Simulation summary

| compound | space group | system | theory | result |
|---|---|---|---|---|
| C15 NbCr2 | Fd-3m | Ti substituting for Nb, 1 in 8 | AM05 | density of states within about 0.4 eV of the Fermi level 0.966 states/eV per atom |
| rhombohedral TaTiSi₂ | No. 166 | Hᵢ⁰, 28-site supercell | DFT-PBE | density of states within about 0.4 eV of the Fermi level 0.566 states/eV per atom |
| Pt3Ga7 | Im-3m | neutral Pt vacancy, 40-atom cell | DFT-r2SCAN | density of states within about 0.4 eV of the Fermi level 0.219 states/eV per atom |
| orthorhombic ZrHfH₄ | No. 74 | Oᵢ⁰, 24-site supercell | DFT-PBEsol | density of states within about 0.4 eV of the Fermi level 0.245 states/eV per atom |
| trigonal AlInNSb | No. 156 | In_Sb⁰, 36-site supercell | vdW-DF-C09 | density of states within about 0.4 eV of the Fermi level 0.223 states/eV per atom |
| FeSi-type GaPt | - | Si_Ga, 1 out of 16 | DFT-PBE | density of states within about 0.4 eV of the Fermi level 0.180 states/eV per atom |
| hexagonal Re₂C | No. 194 | Ag_Re, 1 out of 16 | DFT-PBEsol | density of states within about 0.4 eV of the Fermi level 0.363 states/eV per atom |
| hexagonal MoNbSe₄ | No. 187 | As_Se (next to 3 Nb), 1 out of 16 | PBE+D3(BJ) | density of states within about 0.4 eV of the Fermi level 0.428 states/eV per atom |
| tetragonal TiZrN₂ | No. 123 | O_N (next to 4 Ti and 2 Zr), 6.25% O-doped | DFT (LDA) | density of states within about 0.4 eV of the Fermi level 0.402 states/eV per atom |
| GdSb | Fm-3m | Bi substituting for Sb, 1 in 16 | DFT-PBEsol | density of states within about 0.4 eV of the Fermi level 0.346 states/eV per atom; spin polarisation near the Fermi level -43.00 %; net spin moment of the cell 111.8 μB; largest spin moment on one atom 6.954 μB |
| hexagonal SnCu₂Ag | No. 187 | - | DFT-r2SCAN | density of states within about 0.4 eV of the Fermi level 0.403 states/eV per atom |
| rhombohedral AlRu | No. 166 | V_Al⁰, 32-atom supercell at -1.5% (111) epitaxial strain | DFT-PBEsol | density of states within about 0.4 eV of the Fermi level 0.815 states/eV per atom |
| trigonal Sc₂YN₃ | No. 164 | O_N (next to 3 Sc and 3 Y), 1 out of 12 | DFT-PBEsol | density of states within about 0.4 eV of the Fermi level 0.087 states/eV per atom |
| tetragonal Hf₂CN | No. 123 | - | DFT-PBE | density of states within about 0.4 eV of the Fermi level 0.213 states/eV per atom |
| tetragonal GaZr₂ | No. 140 | Ge_Ga, 12.5% Ge-doped | DFT-r2SCAN | density of states within about 0.4 eV of the Fermi level 0.861 states/eV per atom |
| orthorhombic V₂B₃ | No. 63 | C_B (site 3 of 3), 16.7% C-doped | DFT-PBEsol | density of states within about 0.4 eV of the Fermi level 0.467 states/eV per atom |